First-principles data

When yttrium copper antimonide (Y₄Cu₃Sb₈) (No. 115) (ISPIN = 1) is calculated with r²SCAN+rVV10, the density is 7.12 g/cm³, the cohesive energy is 4.23 eV/atom and the states at Fermi level is 0.257 per eV per atom.